DFT-PBEsol run on P at the (112̄2)[11̄00] symmetric tilt grain boundary in hcp Ru, boundary loaded with 1.06 solute atoms per nm² (remark: the same calculation in r2SCAN missed its lab check) finished: most negative segregation energy among the sites, from the most stable site in bulk Ru (negative = attractive) = -0.63 eV